First-principles data

Q: What does MACE-MPA-0 (machine-learned potential) give for Ta2VC3 (I4/mmm)?
A: The elastic constant C44 is 164.1 GPa.

Task: estimate the LDA result for a (010)-oriented surface of Fe3CoPdNi (Amm2, orthorhombic) (5.3 Å thick layer).
Answer: work function 5.06 eV

Q: What does LDA give for neutral antisite indium on the silicon sublattice in In2SiS (R3m, rhombohedral) (28-atom host supercell, chemical potentials taken from the elemental phases)?
A: The formation energy is 0.49 eV.

Task: estimate the PBEsol result for substitutional niobium on the tantalum site in BaTaO3 (Pm-3m, cubic) (Nb doping level: 25%).
Answer: density of states within about 0.4 eV of the Fermi level 0.238 states/eV per atom